Simulation summary

At the r²SCAN+rVV10 level, I41md NbAs(001) on Ia-3 Sc2O3(100) (remark: this method failed a lab check: work of separation) shows a W_sep of 0.91 J/m^2.